{"formula": "triclinic V16Zn6GdNaO48", "sg": "P1", "xc": "r2SCANh", "theoretical band gap [eV]": 3.68}
{"formula": "tetragonal Ga3Tl3SiSe8", "sg": "P-42c", "xc": "a learned potential, on slabs that it relaxed and DFT didn't", "area-weighted surface energy of the Wulff shape (MLIP-relaxed slabs, no DFT relaxation) [J m-2]": 0.35, "relative area of the predominant {hkl} family on the equilibrium crystal shape (ECS), from MLIP-optimized slabs without DFT reoptimization [%]": 51, "equilibrium morphology flatness from MLFF-optimised slabs without DFT re-optimisation": 1, "elongation of the equilibrium crystal shape from slabs relaxed with a machine-learned potential rather than DFT": 2.38, "sphericity of the equilibrium crystal shape from slabs relaxed with a machine-learning potential rather than DFT": 0.84}